DFT results

a fit to the RPA's screening (on r2SCAN's bands) predicts that Y2ZrO5 [Pnma] has an inverse range of the screening of 1.48 Å⁻¹.
Boltzmann transport at a constant relaxation time (r2SCAN's bands fitted to HSE06's, with spin-orbit coupling) gives Bi<sub>2</sub>SnTe<sub>4</sub> [#166] (temperature: 600, bands: hse06, doping: 20) a Seebeck coefficient with 10²⁰ electrons per cm³ at 600 K from the bands alone of -90 μV/K, a conductivity mass with 10²⁰ electrons per cm³ at 600 K of 0.38 mₑ, a complexity factor with 10²⁰ electrons per cm³ at 600 K of 1.1, a Seebeck coefficient with 10²⁰ holes per cm³ at 600 K from the bands alone of 183 μV/K, a conductivity mass with 10²⁰ holes per cm³ at 600 K of 0.25 mₑ and a complexity factor with 10²⁰ holes per cm³ at 600 K of 8.5.
DFT-r2SCAN predicts that the Mg<sub>2</sub>Pd<sub>5</sub>Sn(001) surface [#55] has a surface energy of 1.44 J/m².
G₀W₀@r2SCAN (with r2SCAN's spin-orbit coupling added) predicts that BaCdFP [#129] has a calculated least direct gap by G0W0 with spin-orbit coupling of 2.09 eV and a calculated excess of the least direct gap over the band gap by G0W0 with spin-orbit coupling of 0.00 eV.
r2SCAN+rVV10 predicts that the (10-1) surface of Ca3WO6 [P21/c] has a surface energy of 1.34 J/m².
r2SCAN+rVV10 predicts that Li<sub>2</sub>Se<sub>4</sub>SnZn [#121] has a lattice thermal conductivity along a at 300 K by the Boltzmann equation in r2SCAN of 11.74 W/(m K), a lattice thermal conductivity along b at 300 K by the Boltzmann equation in r2SCAN of 11.74 W/(m K), a lattice thermal conductivity along c at 300 K by the Boltzmann equation in r2SCAN of 5.88 W/(m K), a free path beyond which half of the heat is carried at 300 K by the Boltzmann equation in r2SCAN of 67.7 nm, a mean lattice thermal conductivity with one isotope of each element at 300 K by the Boltzmann equation in r2SCAN of 10.27 W/(m K) and a share of the heat-carrying phonons' scattering that is by four-phonon collisions at 300 K by the Boltzmann equation in r2SCAN of 19.1 %.
DFT-r2SCAN gives AgGaMg<sub>2</sub>S<sub>4</sub> [#121] (temperature: 600, carriers: holes, doping: 19) a longitudinal modulus, as AMSET was given it of 91 GPa.
DFT-HSE06 gives N<sub>4</sub>PbSnZn<sub>2</sub> [#31] a lattice thermal conductivity along a at 300 K by the Boltzmann equation in HSE06 of 34.83 W/(m K), a lattice thermal conductivity along b at 300 K by the Boltzmann equation in HSE06 of 27.29 W/(m K), a lattice thermal conductivity along c at 300 K by the Boltzmann equation in HSE06 of 31.67 W/(m K), a free path beyond which half of the heat is carried at 300 K by the Boltzmann equation in HSE06 of 313.1 nm, a mean lattice thermal conductivity with one isotope of each element at 300 K by the Boltzmann equation in HSE06 of 33.77 W/(m K) and a share of the heat-carrying phonons' scattering that is by four-phonon collisions at 300 K by the Boltzmann equation in HSE06 of 4.3 %.